HSE06 hybrid DFT gives B substituting for O (B$_{\mathrm{O}}$) in m-HfO$_2$ (4e site, 3 Hf + 1 O neighbors, mean distance 2.19 Å) (remark: an unsure finite-size correction; the host's gap may be too narrow) a (5+/3+) transition level above the valence band of 3.07 eV and a (5+/3+) transition level below the conduction band of 2.61 eV.
r2SCAN meta-GGA predicts that the N–B complex (N$_{\mathrm{C}}$–B$_{\mathrm{C}}$) in 4H-SiC (ground-state configuration in each charge state) (remark: its two charges lie on unlike sites or axes; not checked against measurements) has a (+/0) donor level above the valence band of 0.08 eV, a pressure coefficient of the (+1/0) transition level relative to the valence band maximum of 1 meV/GPa and a shift per unit pressure of the (+1/0) trap depth measured from the conduction band edge, E$_C$ − E$_T$ of 1 meV/GPa.